DFT results

Crystal	Theory	Remark	Log10 of the forward rate constant in s⁻¹ (200 °C)	Log10 of the forward rate constant in s⁻¹ (300 °C)	Log10 of the forward rate constant in s⁻¹ (400 °C)	Log10 of the backward rate constant in s⁻¹ (300 °C, per site at unit coverages)	Log10 of the reaction probability per collision from the gas (300 °C)
reaction Al(Cp)* → Al* + (Cp)* on Al/Ni-terminated NiAl(110)	harmonic transition-state theory on optB88-vdW//rev-vdW-DF2	the same calculation in rev-vdW-DF2 missed its lab check on barriers	-4.8	-1.8	0.3	9.9	0.0